First-principles data

When the (11-23) facet of HoRh3Si7 (R-3c) is calculated with r2SCAN+rVV10, the electron work function is 4.23 eV.

When the (210) surface of Zr4Ir (I4/m) is calculated with r2SCAN, the electron work function is 3.97 eV.

We ran r2SCAN on the (10-11) facet of OsAl3 (P63/mmc) and found that its electron work function is 4.02 eV.

When the (130) facet of Ti4GaN2 (Cmcm) is calculated with r2SCAN, the electron work function is 3.83 eV.

When the (310) surface of Y5MgTe4 (I4/m) is calculated with r2SCAN+rVV10, the electron work function is 3.18 eV.

We ran r2SCAN on the (01-18) facet of TaNi4Al3 (R-3m) (nonmagnetic calculation) and found that its electron work function is 4.58 eV.

When the (11-21) facet of NdFe4Co (P-6m2) is calculated with r2SCAN, the electron work function is 3.65 eV.

When the (101) facet of Sn4SbTe3 (I4/mmm) is calculated with r2SCAN+rVV10, the electron work function is 4.51 eV.

We ran r2SCAN on the (51-1) facet of eta2-CuAl and found that its electron work function is 4.67 eV.

We ran r2SCAN on the (221) surface of Ti3Co5 (Cmmm) and found that its electron work function is 4.38 eV.

We ran r2SCAN+rVV10 on the (210) facet of Sn3Te (P4/mmm) and found that its electron work function is 4.17 eV.

When the (001) surface of Sc5Rh (C2/m) is calculated with r2SCAN, the electron work function is 3.22 eV.